## amorphous In-Zn oxide (In:Zn = 2:1), In atom (bonded to 5 O at 2.09 to 2.24 Å), defect-free, quenched sample 3
r2SCAN with semicore states results
remark: such values missed their lab check, which had only other elements; a learned potential made the glass
indium-115 quadrupolar coupling C_Q: 222 MHz